Calculated properties

| formula | system | theory | remark | result |
|---|---|---|---|---|
| Cu at the (11-23)[1-100] symmetric tilt grain boundary in hcp Ru | one solute atom per 0.83 nm² | GGA-PBEsol | the same calculation in r2SCAN missed its lab check | impurity segregation energy from substitutional solution in bulk ruthenium, energetically most favourable site (negative if bound) -0.67 eV |
| Cu segregated to the coincidence interface between Ru(0001) and N-terminated wurtzite AlN(000-1) | areal solute density 1/0.76 nm⁻², commensurate 4:3 surface cells, θ = 30°, ε(AlN) = 0.5%, 0.5% | RPBE | not checked against measurements; an idealized interface, with no sites tried inside the AlN | impurity segregation energy from substitutional solution in bulk ruthenium, energetically most favourable site (negative if bound) -0.64 eV |
| W at the coincidence interface of Ru(0001) with β-Si3N4(0001) | substituting on the most compressed Ru site, one solute atom per 1.58 nm², matched at 25:3 surface cells, rotated by 30°, Si3N4 strained by 2.6% and 2.6% | r²SCAN | not checked against measurements; an idealized interface, with no sites tried inside the Si3N4 | segregation energy relative to a substitutional site in bulk Ru (negative = favorable segregation) -0.28 eV |
| Ti at the coincidence interface of Ru(0001) with bcc Ta(110) | one solute atom per 0.76 nm², matched at 6:5 surface cells, rotated by 19.5°, Ta strained by 0.2% and -1.8% | RPBE | not checked against measurements; an idealized interface, with no sites tried inside the Ta | impurity segregation energy from substitutional solution in bulk ruthenium, energetically most favourable site (negative if bound) -0.21 eV |